DFT results

Q: What does rev-vdW-DF2 give for WMoSTe3 (Pmc21) (+3% biaxial strain in the (001) plane)?
A: The electron band mass is 0.57 m0.

Task: estimate the WC result for lutetium scandate (C2/m, No. 12) (remark: doubtful).
Answer: electron band mass 1.66 m0

Task: estimate the GFN1-xTB (tight binding) result for AlB3N4 (P3m1, No. 156) (under biaxial strain of +1% in the (11-20) plane).
Answer: electron band mass 1.88 m0

Task: estimate the PBE+D3(BJ) result for Rb5PCl2 (P4/mmm, No. 123).
Answer: electron band mass 0.25 m0

Task: estimate the GLLB-SC result for CdHgZnTe3 (Imm2, No. 44) (under biaxial strain of -1.5% in the (001) plane).
Answer: electron band mass 0.05 m0

Q: What does DFT (PBE) give for chalcopyrite magnesium silicon phosphide (under biaxial strain of +1.5% in the (001) plane)?
A: The electron band mass is 0.36 m0.

Q: What does DFT (PBE) give for CdZnS2 (P3m1, No. 156) (ε = +1.5% along [1-100], all other strain components zero)?
A: The electron band mass is 0.14 m0.

Q: What does BLYP give for Rb2TaNbO6 (Pm, No. 6)?
A: The electron band mass is 0.56 m0.

Q: What does DFT (PBE) give for gamma-lithium aluminate (under biaxial strain of +1.6% in the (001) plane)?
A: The electron band mass is 0.46 m0.

Q: What does LAK give for SbB5N6 (Cm, No. 8)?
A: The electron band mass is 0.94 m0.

Task: estimate the GFN1-xTB (tight binding) result for TiO2(B) (C2/m) (+3.6% uniaxial strain along [001], other dimensions held) (remark: doubtful).
Answer: electron band mass 2.55 m0
When unstrained TiO2 (anatase, I41/amd) is measured, the electron mass is 1 m_e (smallest effective mass, slightly oxygen-deficient).

Q: What does DFT (PBEsol) give for MgCdZn2O4 (P3m1, No. 156) (uniaxial strain ε = +2.25% along [11-20])?
A: The electron band mass is 0.14 m0.

Q: What does PBE+D3(BJ) give for calcite-type lutetium borate (under biaxial strain of -2% in the (0001) plane)?
A: The electron band mass is 0.50 m0.

Task: estimate the r2SCAN meta-GGA result for Cr2O3 (R-3c) (+2% biaxial strain in the (10-10) plane, other dimensions held) (remark: doubtful).
Answer: electron band mass 2.33 m0

Q: What does r2SCAN meta-GGA give for CsMnH3 (Pm-3m, No. 221)?
A: The electron band mass is 0.33 m0.

Q: What does DFT (PBE) give for calcium hafnate (Pm-3m, No. 221) (with the lattice vectors of CaTiO3)?
A: The electron band mass is 0.45 m0.